Within r2SCAN, the point defect Mn$_{Hf}$ in monoclinic HfO$_2$ (space group P2$_1$/c) (M$_{tot}$ = 4 μ_B at q = -1, M$_{tot}$ = 5 μ_B at q = -2) (remark: the host also self-traps holes; such energies were too low in their lab check) is found to have a vertical optical emission energy, defect to valence band, charge -2 before capture of 1.22 eV and a vertical absorption energy for exciting a valence band electron to the defect at charge -1 of 3.83 eV.